{"compound": "In2Ga3P5", "space_group": "Cm", "method": "PBEsol", "average electron effective mass [m₀]": 0.08}
{"compound": "HfTa3V4", "space_group": "P4/mmm", "method": "PET-OMat-S (machine-learned potential)", "VRH shear modulus G [GPa]": 31.51, "polycrystalline Young's modulus (Hill) [GPa]": 88.48, "c11 [GPa]": 193.2, "c12 [GPa]": 138.6, "c13 [GPa]": 128.5, "c33 [GPa]": 207.1}
{"compound": "Nb2PtNi3", "space_group": "Pmm2", "method": "PBEsol", "ΔHf [eV/atom]": -0.38}
{"compound": "Li8Sn", "space_group": "I4/mmm", "method": "LDA", "ΔHf [eV/atom]": -0.20}
{"compound": "Mg5Hf3", "space_group": "I4/mmm", "method": "BLYP", "average DOS within approximately ±0.2 eV of the Fermi level [states/eV per atom]": 0.968}
{"compound": "Ta3BC3", "space_group": "Imm2", "method": "r2SCAN", "average DOS within approximately ±0.2 eV of the Fermi level [states/eV per atom]": 0.294}
{"compound": "Co4LiGaGe2", "space_group": "P4/mmm", "method": "PET-OMat-S (machine-learned potential)", "atomic volume [A^3/atom]": 11.5}
{"compound": "full-Heusler TiFe2Ge", "space_group": "Fm-3m", "method": "SevenNet-0 (machine-learned potential)", "ΔHf [eV/atom]": -0.52}
{"compound": "MnAs2O6", "space_group": "P-31m", "system": "spins parallel", "method": "PBEsol", "atomic volume [A^3/atom]": 10.5}
{"compound": "SrMoWS6", "space_group": "C2/c", "method": "r2SCAN", "ΔHf [eV/atom]": -0.96}
{"compound": "TlNiAlF6", "space_group": "P312", "system": "+2.4% biaxial strain in the (0001) plane", "method": "RS-DDH", "largest single-site spin moment (m_max) [μ_B]": 1.825}
{"compound": "C7H5Bi", "space_group": "Pc", "method": "HSE06+D3", "computed energy gap [eV]": 1.99}
{"compound": "Ta2AlC MAX phase", "space_group": "P63/mmc", "system": "at 5 GPa", "method": "HSE12s+SOC", "computed energy gap [eV]": 0.00, "lab value": "Ta2AlC (211 MAX phase, P63/mmc) at ambient pressure: band gap = 0 eV (a metal, no gap)"}
{"compound": "SrMnWO6", "space_group": "P312", "method": "PBEsol", "mass per unit volume [g/cm³]": 5.897, "nearest-neighbor distance averaged over all atoms [Å]": 1.966, "lattice constant a [Å]": 5.069, "lattice constant c [Å]": 5.346, "W-site bond length averaged over the 6 nearest neighbours [Å]": 1.923}
{"compound": "LiNbSe3", "space_group": "R-3", "method": "SCAN+rVV10", "atomic volume [A^3/atom]": 22.2}
{"compound": "Ta4Ru2NiAl9", "space_group": "P4mm", "system": "-4.5% biaxial strain in the (001) plane, other dimensions held", "method": "r2SCAN", "computed energy gap [eV]": 0.00}